Simulation summary

(010) Al2 As3 In1 surface [Cc, No. 9], 18.5 Å film; DFT (r2SCAN); ionization energy 5.43 eV
LiCaCoH6 [F-43m], (110) surface, 9.4 Å film; TASK; ionization energy 4.76 eV
Cu3 Ga4 La1 [P4/mmm, No. 123]; SOGGA; DOS within ~0.4 eV of EF 0.450 states/eV per atom
RuNi2Cu2 [R-3m]; TM; DOS within ~0.2 eV of EF 0.853 states/eV per atom